| formula | space group | system | method | remark | result |
|---|---|---|---|---|---|
| ScTe2Bi3Se | R3m | - | r²SCAN+D3(BJ) | - | N(E) within ~0.2 eV of EF 0.481 states/eV per atom |
| CrHfNO | R3m | cell parameters taken from HfTiNO | DFT (PBEsol) | - | N(E) within ~0.2 eV of EF 0.432 states/eV per atom; average vF 2.489 10⁵ m/s; electron spin polarization in an energy window around EF -82.41 %; maximum spin magnetic moment on a single atom 1.138 μB |
| HfSi3C2Ge2 | Pm | - | LAK | - | N(E) within ~0.2 eV of EF 0.057 states/eV per atom |
| In2TeP | Imma | at 6 GPa | DFT-LDA | - | N(E) within ~0.2 eV of EF 0.181 states/eV per atom |
| BaPd2P2 | P4/mmm | - | DFT (PBE) | doubtful | N(E) within ~0.2 eV of EF 0.366 states/eV per atom |
| epsilon-titanium hydride | I4/mmm | -0.5% (110) biaxial strain | DFT (PBEsol) | - | N(E) within ~0.2 eV of EF 0.359 states/eV per atom; average vF 2.503 10⁵ m/s; elastic strain energy 0.078 meV/atom; average in-plane stress (σxx + σyy)/2 (tensile > 0) -0.491 GPa |
| InAg2Sb | P4/mmm | - | r2SCAN meta-GGA | - | N(E) within ~0.2 eV of EF 0.340 states/eV per atom; average vF 10.10 10⁵ m/s |
| LuIn3 | Pm-3m | - | PW91 | - | N(E) within ~0.2 eV of EF 0.408 states/eV per atom |